Simulation summary

formula	system	functional	remark	+2/+1 thermodynamic transition level with respect to the VBM of bixbyite In₂O₃ [eV]	+1/0 thermodynamic transition level with respect to the VBM of bixbyite In₂O₃ [eV]
O vacancy near the a-Al₂O₃/c-In₂O₃(001) (bixbyite) interface	site in bixbyite In₂O₃, depth 7.3 Å, origin at interface 1	HSE	one site in one model; one charge is only metastable; this method missed its lab check	2.66	2.72